Calculated properties

PET-MAD-S 1.6 (machine-learned potential) gives a (11$\bar{2}$0)-oriented surface of ordered InTe$_{0.5}$Se$_{0.5}$ (space group R$\bar{3}$m) (6.4 Å thick film) an E$_{surf}$ of 0.4 J/m2.

rMS-RPBEl predicts that a (11$\bar{2}$0)-oriented surface of LuLi$_2$KSb$_2$ (space group P$\bar{3}$m1) (11.5 Å thick film) (remark: doubtful: it includes the strain energy of another functional's geometry) has an E$_{surf}$ of 0.4 J/m2.

PBEsol+U gives a (001)-oriented surface of HoB$_{12}$ (space group Fm$\bar{3}$m) (3.7 Å thick film) (remark: doubtful: the cell isn't fully relaxed) an E$_{surf}$ of 4.0 J/m2.

DFT-PBEsol gives a (10$\bar{1}$0)-oriented surface of Ag$_2$Au$_7$ (space group P$\bar{3}$1m) (8.6 Å thick film) an E$_{surf}$ of 1.2 J/m2.

DFT-HSE06 gives a (110)-oriented surface of CuNi$_2$Sb (space group Fm$\bar{3}$m) (4.2 Å thick film) (remark: doubtful: it includes the strain energy of another functional's geometry) an E$_{surf}$ of 1.2 J/m2.

PET-OMat-S (machine-learned potential) predicts that a (001)-oriented surface of CoPSe (space group P2$_1$3) (11.0 Å thick film) has an E$_{surf}$ of 1.0 J/m2.

DFT-PBEsol predicts that the (010) surface of RbK2SnSb3 (space group Cm) (10.8 Å film) has an E$_{surf}$ of 0.3 J/m2.

DFT-HSE06 gives a (100)-oriented surface of baryte (BaSO$_4$) (4.4 Å thick film) an E$_{surf}$ of 0.4 J/m2.

HISS predicts that a (100)-oriented surface of NiPtCoFe (space group I$\bar{4}$m2) (5.5 Å thick film) (remark: doubtful: it includes the strain energy of another functional's geometry) has an E$_{surf}$ of 1.4 J/m2.

BLYP gives the (110) surface of WFe2Al (space group P4/mmm) (12.1 Å film) (remark: doubtful: it includes the strain energy of another functional's geometry) an E$_{surf}$ of 1.8 J/m2.

SevenNet-l3i5 (machine-learned potential) predicts that a (100)-oriented surface of ZnBaO$_2$ (space group Pna2$_1$) (12.6 Å thick film) has an E$_{surf}$ of 0.3 J/m2.

HISS+SOC gives a (10$\bar{1}$0)-oriented surface of Al$_3$PtY$_3$Ge$_2$ (space group P$\bar{6}$2m) (18.0 Å thick film) (remark: doubtful: it includes the strain energy of another functional's geometry) an E$_{surf}$ of 1.0 J/m2.

DFT-r2SCAN predicts that a (001)-oriented surface of BiCa$_2$Na$_3$O$_6$ (space group Fddd) (14.9 Å thick film) has an E$_{surf}$ of 1.1 J/m2.

SevenNet-0 (machine-learned potential) predicts that a (100)-oriented surface of VTiO$_4$ (space group Pmma) (3.8 Å thick film) has an E$_{surf}$ of 0.4 J/m2.

DFT-r2SCAN predicts that the (110) surface of Sn2OFBr (space group Cmme) (7.7 Å film) has an E$_{surf}$ of 0.2 J/m2.

DFT-r2SCAN predicts that the (110) surface of Au6Ag2Ge (space group Cmmm) (13.8 Å film) has an E$_{surf}$ of 0.9 J/m2.

DFT-HSE06 predicts that a (100)-oriented surface of Cu$_4$Pt$_3$ (space group C2/m) (10.4 Å thick film) (remark: doubtful: it includes the strain energy of another functional's geometry) has an E$_{surf}$ of 1.6 J/m2.

DFT-r2SCAN gives a (110)-oriented surface of Ni$_3$CoFe (space group Cmcm) (13.8 Å thick film) an E$_{surf}$ of 2.9 J/m2.

DFT (LDA) gives a (100)-oriented surface of GaIn$_2$PSb$_2$ (space group I$\bar{4}$m2) (4.4 Å thick film) (remark: doubtful: it includes the strain energy of another functional's geometry) an E$_{surf}$ of 0.5 J/m2.

DFT-r2SCAN gives a (100)-oriented surface of Al$_3$Ca$_2$ (space group Fdd2) (10.1 Å thick film) an E$_{surf}$ of 0.9 J/m2.

DFT-HSE06 predicts that a (100)-oriented surface of NiPd$_2$RuGe$_2$ (space group P4$_2$/nmc) (5.5 Å thick film) (remark: doubtful: it includes the strain energy of another functional's geometry) has an E$_{surf}$ of 1.6 J/m2.

DFT-HSE06 predicts that the (10-10) surface of TiPdIn (space group P-62m) (11.0 Å film) (remark: doubtful: it includes the strain energy of another functional's geometry) has an E$_{surf}$ of 1.5 J/m2.

DFT (LDA) predicts that a (110)-oriented surface of Ir$_2$HfMg (space group P4/mmm) (4.5 Å thick film) (remark: doubtful: it includes the strain energy of another functional's geometry) has an E$_{surf}$ of 2.3 J/m2.

HISS predicts that a (110)-oriented surface of Au$_2$ScSi (space group Cmcm) (11.1 Å thick film) (remark: doubtful: it includes the strain energy of another functional's geometry) has an E$_{surf}$ of 1.6 J/m2.

DFT (LDA) predicts that a (100)-oriented surface of RuPS (space group P2$_1$/c) (16.0 Å thick film) (remark: doubtful: it includes the strain energy of another functional's geometry) has an E$_{surf}$ of 1.5 J/m2.

SevenNet-0 (machine-learned potential) gives a (101)-oriented surface of Ruddlesden-Popper Fe$_2$Sr$_3$O$_6$ (space group I4/mmm) (11.2 Å thick film) (remark: not the ground state) an E$_{surf}$ of 0.7 J/m2.

r2SCAN+SOC predicts that the (100) surface of In5PAs3Sb (space group Imm2) (8.7 Å film) (remark: doubtful: it includes the strain energy of another functional's geometry) has an E$_{surf}$ of 0.5 J/m2.

DFT-HSE06 predicts that a (001)-oriented surface of Ga$_6$Ti$_5$Hf (space group Immm) (11.9 Å thick film) (remark: doubtful: it includes the strain energy of another functional's geometry) has an E$_{surf}$ of 1.7 J/m2.

DFT (LDA) predicts that the (100) surface of stannite Cu2CdSiTe4 (space group I-42m) (12.2 Å film) (remark: doubtful: it includes the strain energy of another functional's geometry) has an E$_{surf}$ of 0.8 J/m2.

MACE-MPA-0 (machine-learned potential) predicts that the (10-10) surface of La3CoAl3Sn2 (space group P-62m) (19.2 Å film) has an E$_{surf}$ of 0.7 J/m2.

DFT (LDA) predicts that a (110)-oriented surface of Heusler AlRh$_2$Mn (4.2 Å thick film) (remark: doubtful: it includes the strain energy of another functional's geometry) has an E$_{surf}$ of 2.6 J/m2.

DFT-PBEsol gives a (010)-oriented surface of ordered Cd$_{0.6}$Hg$_{0.4}$S (space group Imm2) (10.3 Å thick film) an E$_{surf}$ of 0.3 J/m2.